YScNb₂O₈ (P2) was studied in optB86b-vdW (remark: doubtful), where its electron effective mass m* equals 3.18 m₀.
Within r2SCAN meta-GGA, BaSrAsBr (R3m) is found to have an electron effective mass m* of 0.63 m₀.
InScO3 (R32) was studied in vdW-DF, where its electron effective mass m* equals 0.37 m₀.
KTlHfF6 (P312) was studied in r2SCAN meta-GGA, where its electron effective mass m* equals 1.19 m₀.
Within SCAN+rVV10, Cs3KS2 (P-4m2) is found to have an electron effective mass m* of 0.36 m₀.
ordered ZnGe₀.₅Si₀.₅N₂ (I4̄) was studied in PBEsol+U, where its electron effective mass m* equals 0.26 m₀.
Within r2SCAN meta-GGA, Rb2LiTcO4 (I-4) is found to have an electron effective mass m* of 2.07 m₀.
BeMgCd₂Te₃Se (Cm) was studied in r2SCAN meta-GGA, where its electron effective mass m* equals 0.16 m₀.
Within r2SCAN meta-GGA, ordered Rb₂S₀.₅Te₀.₅ (R3̄m) is found to have an electron effective mass m* of 0.33 m₀.
Sr2SnO2SeS (Cm) was studied in DFT (PBEsol), where its electron effective mass m* equals 0.28 m₀.
Within DFT-LDA, CaMgGe (F4̄3m) is found to have an electron effective mass m* of 0.36 m₀.
Hg₃PbS₃Te (Pmn2₁) was studied in HSEsol, where its electron effective mass m* equals 0.28 m₀.
Within r2SCAN meta-GGA, YInS₂ (R3̄m) is found to have an electron effective mass m* of 1.06 m₀.
In₂AsPSe₈ (P1) was studied in rVV10 (remark: doubtful: the gap is so narrow that the bands may be inverted), where its electron effective mass m* equals 0.44 m₀.
Within r2SCAN+D4, ordered K₀.₇₅Rb₀.₂₅I (Cmmm) is found to have an electron effective mass m* of 0.34 m₀.
Within DFT (PBEsol), BaPdO₃ (P6₃mc) is found to have an electron effective mass m* of 1.50 m₀.